L11 PtCu (R-3m), +2% biaxial strain in the (0001) plane, other dimensions held | BLYP | electronic density of states near the Fermi level (within about 0.2 eV) 0.496 states/eV per atom | average Fermi velocity 6.521 10⁵ m/s | half-trace of the in-plane stress tensor (compression negative) 6.378 GPa
ordered Ta0.5Nb0.5N (Amm2, #38), 42% unlike-species pairs, Amm2 ordering | r²SCAN (remark: doubtful: it includes the strain energy of another functional's geometry) | formation energy -1.3 eV/atom
GaSc2Y2N5 (Cm, #8) | revPBE | average electron effective mass 0.33 mₑ
Bi2Pt2Te5 (P-3m1, #164) | LDA | bulk modulus 70 GPa
KBiRu2O6 (P4/mmm) | MACE-MPA-0 (machine-learned potential) (remark: without LO-TO splitting) | maximum zone-center phonon frequency (no LO-TO splitting) 676 1/cm
CuCo (Cmmm, #65), pressurized to 10 GPa | r2SCAN+rVV10 | magnetic moment per atom 0.9 Bohr magnetons per atom
ordered Sn0.4Ge0.6S0.2Se0.8 (Cm, #8), (001) plane strained biaxially by +0.5% | r²SCAN | calculated band gap 0.2 eV
ordered Hg0.5Zn0.5Se (P3m1, #156), (0001) plane strained biaxially by -0.5% | Stillinger-Weber (force field) | energy difference ΔE with respect to the unstrained lattice 0.452 meV/atom | half-trace of the in-plane stress tensor (compression negative) -0.571 GPa